First-principles data

When rhombohedral TaInFe₂O₆ [R3] is calculated with PBEsol, the net spin moment is 0.0 μB per atom.
We ran HSE06 on tetragonal Al₃Fe₄Mn [P4/mmm] (remark: doubtful: it relaxed to a cell whose proportions differ from the given one's by over 8%) and found that its net spin moment is 1.8 μB per atom.
We ran r²SCAN-L on CoPt4 [I4/mmm] (+1.6% biaxial strain in the (001) plane) and found that its net spin moment is 0.6 μB per atom.
When hexagonal AlPtMn [P6₃/mmc] is calculated with LDA, the net spin moment is 1.1 μB per atom.
We ran r2SCAN on hexagonal TiSc₃C₂ [P6₃/mmc] (under 6 GPa) and found that its net spin moment is 0.5 μB per atom.
We ran LDA on tetragonal Cu₂PtMn [P4/mmm] and found that its net spin moment is 1.1 μB per atom.
When orthorhombic WNb₂VSe₈ [Pmm2] is calculated with r²SCAN+rVV10 (remark: doubtful), the net spin moment is 0.2 μB per atom.
We ran N12 on orthorhombic Ni₆PdFe₅ [Cmmm] and found that its net spin moment is 1.4 μB per atom.
We ran PBEsol+U+SOC on tetragonal Ag₂SmGe₂ [I4/mmm] (-2% (001) biaxial strain) and found that its net spin moment is 1.2 μB per atom.
When hexagonal Ni₇Ge [P6̄m2] (+3.6% (0001) biaxial strain) is calculated with HISS, the net spin moment is 0.7 μB per atom.
When Fe5Ga [C2/m] (spins ferromagnetic) is calculated with r2SCAN, the net spin moment is 2.1 μB per atom.
We ran r2SCAN on tetragonal Al₂RhFe [P4/mmm] (lattice fixed to that of FeCoAl₂) and found that its net spin moment is 0.1 μB per atom.
We ran HSE06 on orthorhombic TaTiO₄ [Cmc2₁] and found that its net spin moment is 0.2 μB per atom.
When tetragonal GaRh₂V [I4/mmm] is calculated with r2SCAN, the net spin moment is 0.2 μB per atom.
We ran PBEsol on rhombohedral barium hexafluororhodate(IV) [R3̄m] and found that its net spin moment is 0.1 μB per atom.
We ran BEEF-vdW on CaCoSb2 [P4/nmm] (at 6 GPa) and found that its net spin moment is 0.1 μB per atom.
We ran r²SCAN+D3(BJ) on V3S5Se [P3m1] and found that its net spin moment is 0.3 μB per atom.
We ran PBEsol on tetragonal AlAu₆Co [P4/mmm] (remark: not the ground state) and found that its net spin moment is 0.0 μB per atom.
When cubic VHfBaSrO₆ [F4̄3m] is calculated with PBEsol, the net spin moment is 0.1 μB per atom.
When trigonal Ni₂PdCo₇ [P3m1] is calculated with PBEsol, the net spin moment is 1.3 μB per atom.
When monoclinic Au₆LiCoMn [Cm] is calculated with r²SCAN+rVV10, the net spin moment is 0.7 μB per atom.
We ran LDA on orthorhombic vanadyl dibromide [Immm] (spins antiparallel between neighbouring (110) planes) and found that its net spin moment is 0.0 μB per atom.
We ran r2SCAN on tetragonal Ga₂PdCo₂IrMn₂ [P4̄m2] (+2.4% (001) biaxial strain) and found that its net spin moment is 1.2 μB per atom.
When cubic Sn₄Cu₃SrO₁₂ [Im3̄] is calculated with AM05, the net spin moment is 0.1 μB per atom.